Simulation summary

optB88-vdW predicts that rhombohedral IrF3 (R-3c) has a calculated energy gap of 1.2 eV. DFT-HSE06 gives trigonal KZnCoH6 (P312) a calculated energy gap of 3.1 eV. DFT-r2SCAN predicts that monoclinic Mo2Ru7Co3 (Pm) (+4.5% shear deformation between [100] and [010]) has a calculated energy gap of 0.0 eV. DFT-HSE06 predicts that Na2AuGaF6 (C2/m) (-1% biaxial strain in the (100) plane) has a calculated energy gap of 4.5 eV.